Calculated properties

With r2SCAN+rVV10, we obtain for an MFM capacitor at V = 0 (film: Pca21 Hf₀.₅Zr₀.₅O₂ (001), both electrodes: RuO₂ (100) with O termination) (8 cation planes thick, ordered alloy, rutile RuO2 strained to fit the film, abrupt single-domain model, polarization counted from cubic fluorite, with 1/2 N added for each outermost cation at its top interface, polarized toward the top interface, planes counted from the interface that the polarization points away from) (remark: not checked against measurements) a polar cation–anion offset (out of plane, cation plane no. 2) of 0.26 Å, a polar cation–anion offset (out of plane, cation plane no. 3) of 0.28 Å, a polar cation–anion offset (out of plane, cation plane no. 4) of 0.28 Å, a polar cation–anion offset (out of plane, cation plane no. 5) of 0.29 Å, a polar cation–anion offset (out of plane, cation plane no. 6) of 0.29 Å and a polar cation–anion offset (out of plane, cation plane no. 7) of 0.26 Å.